| formula | symmetry | case | theory | result |
|---|---|---|---|---|
| ordered MgS0.5Te0.5 | P3m1 | Br_Te center, 11.1% Br doping | DFT (LDA) | unit-cell edge length a 4.241 angstrom; c 6.905 angstrom; doped-site bond distance d_avg, averaged over the 4 nearest neighbours 2.861 angstrom; lattice volume change on a per-atom basis 0.439 % |
| In3NPAs | P3m1 | - | DFT (r2SCAN) | unit-cell edge length a 4.004 angstrom; c 9.942 angstrom |